ScTa6Sn6 (P6/mmm, No. 191) by r2SCAN -> resistivity times mean free path along worst axis 51.0 ×10⁻¹⁶ Ω m²
Sc2VO5 (Pna21, No. 33) by r2SCAN+U -> gap slope with pressure -11.4 meV/GPa, calculated gap slope with log volume 2.05 eV, calculated least direct gap slope with log volume 0.88 eV, log moment slope with log volume 0.38, hydrostatic bulk modulus 181 GPa
Ba3AgF7 (Cmcm, No. 63) by r2SCAN -> calculated least direct gap 3.39 eV
Rb4PaPu3S8 (R-3m) by HSE06 -> calculated gap of one spin 3.87 eV